[DFT-PBEsol] tetragonal MgHf4In5 (#123), (101) facet, 6.1 Å film: work function Φ = 3.81 eV
[vdW-DF2] Zr2Ni4InGa (P-3m1), (10-10) surface, 3.6 Å film: work function Φ = 4.12 eV
[HISS] rhombohedral Fe2CoNi (#160), (11-20) facet, 6.2 Å film (remark: doubtful: the cells may differ in a second way, such as a distortion that only some of them made, so their differences needn't come from the stated change): work function Φ = 3.63 eV
[SOGGA] monoclinic cobalt digermanide (#12), (100) facet, 7.2 Å film: work function Φ = 4.59 eV
[DFT-PBEsol] Pt5Pd3 (P4/mmm), (110) surface, 3.9 Å film: work function Φ = 5.62 eV
[vdW-DF2] Ti4GeC2Bi (P-6m2), (11-20) surface, 6.3 Å film: work function Φ = 4.11 eV
[rMS-RPBEl] hexagonal TaNiCu (#187), (11-20) facet, 8.3 Å film: work function Φ = 4.59 eV
[DFT-PBEsol] MgLaRhSi2 (I-4m2), (100) surface, 8.2 Å film: work function Φ = 3.58 eV
[DFT-HSE06] orthorhombic Sc5BiTe4 (#71), (010) facet, 8.8 Å film: work function Φ = 3.18 eV
[DFT-r2SCAN] rhombohedral Ti2PdN (#166), (11-20) facet, 8.8 Å film: work function Φ = 3.44 eV
[MS-PBEl] fluorite protactinium(IV) oxide, (110) facet, 9.5 Å film: work function Φ = 1.91 eV
[DFT-PBEsol] AuSn, (110) thin film, about 15 Å thick: work function Φ = 4.32 eV